When monoclinic CdIn$_{15}$O$_{24}$ (space group P2/c, #13) is calculated with HSE06, the calculated energy gap is 0.92 eV. When tetragonal BiGaO$_3$ (space group P4mm, #99) is calculated with r²SCAN+rVV10, the volume per atom is 12.6 Å³/atom. When FeB-type ZrGe (110) is calculated with r2SCAN, the work function φ is 3.65 eV. When orthorhombic V$_9$W$_3$Fe$_4$Sb$_2$ (space group Imm2, #44) is calculated with r2SCAN, the formation energy from the elements is -0.06 eV per atom.